InGaAlP3 (P3m1); PBEsol; V/N 22 Å³ per atom